First-principles data

r2SCAN gives a Zn atom (bonded to 4 O; 2.74 Å from the defect) at an O vacancy holding two H (charge +2; as one H on metal and a hydroxyl; the missing O was bonded to 3 In and 1 Zn; nearest metals In at 2.1 Å, In at 2.1 Å, In at 2.6 Å, Zn at 2.7 Å and Ga at 3.2 Å) in amorphous InGaZnO4 (cooled at 3 K/ps) (remark: such values missed their lab check; a learned potential made the glass) a quadrupole coupling C_Q of ⁶⁷Zn of 18.9 MHz and a field-gradient asymmetry η of 0.84.